{"formula": "diamond cubic Si", "case": "substitutional Mn atom (Mn(Si))", "xc": "the study of a defect (r²SCAN, against HSE06's band edges)", "defect's formation energy in mid-gap, under the growth that favours it [eV]": 2.61}
{"formula": "CsBa2As5", "sg": "Cmc21", "case": "interstitial H", "xc": "the study of a defect (r²SCAN+rVV10, against HSE06's band edges)", "defect's formation energy in mid-gap, under the growth that favours it [eV]": 1.15}